| Compound | Space group | System | Functional | Remark | Result | measured |
|---|---|---|---|---|---|---|
| Au₃Cu₅ | Cmmm | (001) plane strained biaxially by -2.4% | DFT-PBEsol | - | mean atomic volume 13.4 Å³/atom | - |
| Cu₂Ga | P3̄m1 | - | DFT-r2SCAN | - | density 8.725 g/cm³; average nearest-neighbor distance 2.476 Å; a 4.130 Å; c-axis length 5.072 Å; average of the 14 shortest interatomic distances from the Ga site 2.718 Å | - |
| Ti₅Sn | Cmmm | - | r2SCAN+D3(BJ) | - | enthalpy of formation -0.23 eV/atom | - |
| Cs₂PdTe₂ | Immm | - | DFT-PBEsol | - | hole effective mass (harmonic mean over directions) 0.629 m_0 | - |
| Ti2CuIn | P4/mmm | - | DFT-HSE06 | - | minimum optical phonon frequency ω_min at the Γ point (imaginary modes negative) 122.6 cm⁻¹ | - |
| Ta₆MoRh | Cmmm | - | optPBE-vdW | - | enthalpy of formation -0.18 eV/atom | - |
| ZrPdAl | P63/mmc | - | EAM (force field) | - | minimum optical phonon frequency ω_min at the Γ point (imaginary modes negative) -69.09 cm⁻¹ | - |
| strontium hexafluoroplumbate(IV) | R3̄m | - | PET-MAD-S 1.6+D3(BJ) (machine-learned potential) | without LO-TO splitting | top zone-centre optical mode 551 cm⁻¹ | - |
| AlVGe | P4/nmm | - | DFT-HSE06 | - | mean atomic volume 15.3 Å³/atom | - |
| Ba₂MnCo₃Sb₄ | C222 | - | DFT-r2SCAN | doubtful: it relaxed to a cell whose proportions differ from the given one's by over 8% | mean atomic volume 24.8 Å³/atom | - |
| In₃RhGa₂ | Immm | - | r2SCAN+rVV10 | - | near-Fermi-level density of states (DOS, window half-width ≈ 0.2 eV) 0.379 states/eV per atom | - |
| LaGa2 | I41/amd | - | BEEF-vdW | - | near-Fermi-level density of states (DOS, window half-width ≈ 0.2 eV) 0.750 states/eV per atom | - |
| Bi₃AsS₆ | R3m | - | GW (G₀W₀@HSE06) | - | computed minimum direct band gap 0.849 eV | - |
| Sc₃Ga₂Al₂N₇ | R3̄m | - | LAK | - | computed electronic band gap 1.08 eV | - |
| ScBiS₃ | P2₁/m | - | WC | - | hole effective mass (harmonic mean over directions) 0.618 m_0 | - |
| Ti₂WAl₃ | R3̄m | - | SevenNet-l3i5 (machine-learned potential) | - | enthalpy of formation -0.28 eV/atom | - |
| AlInGaBSb₄ | Pm | - | DFT-PBEsol | - | near-Fermi-level density of states (DOS, window half-width ≈ 0.4 eV) 0.078 states/eV per atom; maximum zone-centre vibrational frequency of the computational cell 501.1 cm⁻¹ | - |
| RuCuP | F-43m | - | r2SCAN+SOC | - | near-Fermi-level density of states (DOS, window half-width ≈ 0.2 eV) 0.469 states/eV per atom; ⟨vF⟩ 6.330 10⁵ m/s | - |
| IrPt | R3̄m | - | DFT (LDA) | - | ab-plane ρ × λ 4.336 10⁻¹⁶ Ω m²; ρ0 × λ (∥ c) 3.832 10⁻¹⁶ Ω m² | - |
| Na₂LaScSeS₃ | Pm | - | DFT-r2SCAN | - | minimum optical phonon frequency ω_min at the Γ point (imaginary modes negative) 66.80 cm⁻¹; mean clamped-ion dielectric constant 5.311; n∞ (orientational average) 2.305 | - |
| hexagonal hafnium diboride | - | - | DFT-PBEsol | - | ρ0 × λ (∥ c) 23.95 10⁻¹⁶ Ω m² | - |
| Hf₃ZrN₄ | Pmm2 | - | PET-OMAD-S (machine-learned potential) | - | arithmetic mean of the Voigt and Reuss shear moduli 152.0 GPa; VRH Young's modulus 377.0 GPa; Poisson's ratio νH in the Hill approximation 0.240; speed of sound (longitudinal, polycrystalline) 5.990 km/s; speed of sound (shear waves, polycrystal) 3.503 km/s; Debye temperature (elastic) 513.3 K | - |
| rhombohedral lithium metaniobate | R3c | - | DFT-HSE06 | - | computed minimum direct band gap 5.154 eV | smallest direct gap 3.9 eV (single crystal, 298 K, direct transition) |
| CaGeIn₄Se₈ | R3m | - | DFT-r2SCAN | without LO-TO splitting | top zone-centre optical mode 245 cm⁻¹ | - |